First-principles data

When a 2D sheet of SnGeRhVTe6 is calculated with PBE (remark: doubtful), the work function Φ is 4.75 eV.

When Ti3AlN4 (R-3m) is calculated with PBEsol, the formation enthalpy is -1.74 eV atom⁻¹.